At the r2SCAN+rVV10 level, the Ir(001)–LaScO3(010) interface (remark: this method failed a lab check: a work of adhesion's change between two substrates) shows a wetting angle of 119 deg.
At the r2SCAN+rVV10 level, the Cr(110)–Li2O(110) interface (remark: this method failed a lab check: a work of adhesion's change between two substrates) shows a wetting angle of 117 deg.